Simulation summary

Crystal; Symmetry; Case; Functional; Remark; Result
monoclinic InAl7N8; Cm, no. 8; point defect Se_N, ordered alloy, Wyckoff position 2a, coordinated by 4 Al at an average distance of 1.94 Å; DD-RSH-CAM; -; "nearest-neighbor Se-Al distance (charge state +1) 2.33 Å; off-center displacement of Se (charge state +1) 0.12 Å"
amorphous In-Ga-O with In:Ga = 2:1; -; "In atom (bonded to 5 O and 1 H; to 6 O without the defect; 2.03 Å from the defect) at an O vacancy holding one H (charge +1; as H on metal; the missing O was bonded to 2 In and 1 Ga; nearest metals Ga at 1.9 Å, In at 2.1 Å, In at 2.4 Å, Ga at 3.0 Å and In at 3.1 Å)"; r²SCAN; "not checked against measurements; a learned potential made the glass; without the cell's charged background, about 0.2 eV higher per unit of positive charge; with the core hole its sign may differ"; "initial-state contribution to the In 1s binding energy shift from the average over In atoms in the defect-free film 0.42 eV; initial-state In 1s core-level shift (CLS) from the same atom's binding energy in the pristine structure 0.57 eV"